Calculated properties

formula  symmetry  case  experimental value  functional  remark  result
Ca2AgAu3Si2S8  No. 3  -  -  SCAN+rVV10  -  E_onset (α = 10 μm⁻¹) 2.925 eV; R(589 nm) 22.36 %; index of refraction n for 589 nm light 2.793; extinction coefficient at 589 nm 0.029; index of refraction n for 193 nm light 2.187; extinction coefficient at 193 nm 1.552
Nb2FeB2 (niobium iron boride)  No. 127  -  -  r²SCAN  -  calculated energy band gap 0.00 eV
Mg2NiAl3 intermetallic  No. 194  -  -  HSE12  -  DOS within ~0.4 eV of EF 0.233 states/eV per atom
In3Al3PSb5  P3m1  neutral In-on-Sb antisite (site 2 of 5), 36-atom cell, from the pure elements  -  GGA-PBEsol  doubtful  energy of formation 1.79 eV
HfAuCuIn intermetallic  No. 216  (110) facet, slab thickness = 6.9 Å  -  r²SCAN  -  DOS within ~0.2 eV of EF 0.683 states/eV per atom
AgCu2Al4 intermetallic  No. 107  -  -  EAM (force field)  -  G_VRH 36.29 GPa; Hill-averaged Young's modulus 97.79 GPa; second-order elastic constant C11 163.6 GPa; second-order elastic constant C12 71.64 GPa; second-order elastic constant C13 91.89 GPa; second-order elastic constant C33 125.0 GPa
K2NaNbSe4 (potassium sodium niobium selenide)  -  (100) film, ≈12-Å-thick layer, indices in the ordered crystal's lattice basis  -  GGA-PBEsol  -  valence band maximum below the vacuum level 5.60 eV
tetragonal SiS2  No. 122  substitutional copper on the silicon site (Cu_Si), 1-in-8 replacement  -  GGA-PBEsol  -  M_tot per cell 1 μB; largest single-site spin moment (m_max) 0.138 μB
ordered Mg0.5Cd0.25Hg0.25Se  No. 156  (11-20) facet, slab thickness = 8.6 Å  -  HSE06  -  average distance from each atom to its closest neighbor 2.555 Å; film thickness t from the outermost nuclear positions 6.947 Å; minimum distance between any two atoms 2.485 Å
Ti6Ga2As (titanium gallium arsenide)  No. 189  (10-10) facet, slab thickness = 18.1 Å  -  AM05  -  DOS within ~0.2 eV of EF 1.028 states/eV per atom
Fe7Co5Ni2  P4/mmm  Pt substituting for Fe (site 4 of 4), 14.3% Pt  -  WC  -  DOS within ~0.4 eV of EF 0.859 states/eV per atom; spin polarization ratio near the Fermi energy -59.69 %; M_tot per cell 27.05 μB; largest single-site spin moment (m_max) 2.782 μB
W2IrRh  I4/mmm  (100) surface, 7.7 Å film  -  HSE06  doubtful: it includes the strain energy of another functional's geometry  surface formation energy 3.67 J m-2
Mg2Au3Ag3Hg intermetallic  No. 8  -  -  MACE-MPA-0 (machine-learned potential)  -  G_VRH 22.25 GPa; Hill-averaged Young's modulus 61.18 GPa; highest Γ-point phonon frequency of the simulation cell 205.2 cm^-1; Poisson's ratio (Voigt–Reuss–Hill average) 0.375; longitudinal acoustic velocity (polycrystalline average) 3.086 km/s; aggregate shear-wave velocity VS 1.382 km/s
Na6WP4 (sodium tungsten phosphide)  No. 186  substitutional sulfur on the phosphorus site (S_P) (7-fold site), 1-in-16 replacement  -  r²SCAN+D3(BJ)-ATM  -  calculated widest DOS gap near the Fermi level EF 1.233 eV; calculated energy gap between occupied and unoccupied states 0.000 eV
Y10Sn3As3  P-62m  neutral Sn-on-As antisite, 32-atom cell  -  r²SCAN  -  DOS within ~0.4 eV of EF 0.641 states/eV per atom
Ti3As  I-4  Ge substituting for As, 12.5% Ge  -  GGA-PBEsol  -  DOS within ~0.4 eV of EF 0.924 states/eV per atom
Fe2Co2Ni intermetallic  No. 107  (100) facet, slab thickness = 6.1 Å  -  HSE06  doubtful: it includes the strain energy of another functional's geometry  surface formation energy 2.10 J m-2
MgMnVP2O8F2  P-1  neutral O vacancy (site 4 of 4), 30-atom cell  -  vdW-DF-cx  -  calculated energy gap between occupied and unoccupied states 0.000 eV
Fe2CoPt3 intermetallic  No. 65  (010) facet, slab thickness = 17.0 Å  -  GGA-PBEsol  -  surface formation energy 2.54 J m-2
Ba2Ag3ZnAl4 intermetallic  No. 115  -  -  HSE12s  -  DOS within ~0.4 eV of EF 0.522 states/eV per atom
Gd7RuI12 (gadolinium ruthenium iodide)  No. 148  -  -  r²SCAN  doubtful: the cell isn't fully relaxed  G_VRH 9.38 GPa; Hill-averaged Young's modulus 23.99 GPa; second-order elastic constant C11 34.10 GPa; second-order elastic constant C12 11.71 GPa
Sc4AsTe4  C2/m  (010) surface, 4.0 Å film  -  HSE06  doubtful: it includes the strain energy of another functional's geometry  surface formation energy 0.62 J m-2
MnNiCu2 intermetallic  No. 119  (100) facet, slab thickness = 7.2 Å  -  HSE06  -  DOS within ~0.2 eV of EF 0.294 states/eV per atom; spin polarization ratio near the Fermi energy -3.01 %; largest single-site spin moment (m_max) 4.370 μB
Ru4CuAl5  P4/mmm  -  -  BEEF-vdW  doubtful: it includes the strain energy of another functional's geometry  formation energy from the elements -0.61 eV atom⁻¹
Cs4CuAg3O4  Fmm2  -  -  r²SCAN  doubtful  harmonic mean of the directional hole effective masses 3.539 m_e
Sr2ZnAsBi  No. 11  neutral zinc-on-bismuth antisite (Zn_Bi), supercell of 30 atoms  -  HSE06  doubtful: a hybrid seldom loses a moment, so this one has probably kept a false state from its start  M_tot per cell 0.000 μB; largest single-site spin moment (m_max) 0.000 μB
MgZr5In6 intermetallic  No. 2  -  -  HSE06  -  DOS within ~0.4 eV of EF 0.446 states/eV per atom
bct Sn  I4/mmm  (101) surface, 15.4 Å film  bulk Sn (α, Fd-3m): band gap 0.0 eV (0 K)  LDA  -  calculated energy band gap 0.00 eV
ordered Cd0.5Hg0.5Se0.5Te0.5  No. 115  substitutional sulfur on the tellurium site (S_Te) (next to 4 Hg), 1-in-8 replacement  -  PBEsol+D3(BJ)  -  calculated energy gap between occupied and unoccupied states 0.000 eV
Y4AsSe3  No. 65  neutral selenium vacancy (V_Se) (site 2 of 2), 32-atom host supercell, chemical potentials taken from the elemental phases  -  GGA-PBEsol  -  energy of formation 4.05 eV
ordered InAs0.8Sb0.2  No. 44  (100) facet, slab thickness = 8.7 Å  -  r²SCAN  -  electron affinity 3.93 eV
Mg7NiO8  P4/mmm  In substituting for Mg (site 3 of 4), 1 in 28  -  HSE06  -  calculated widest DOS gap near the Fermi level EF 2.434 eV; calculated energy gap between occupied and unoccupied states 0.000 eV; M_tot per cell 7 μB; largest single-site spin moment (m_max) 1.529 μB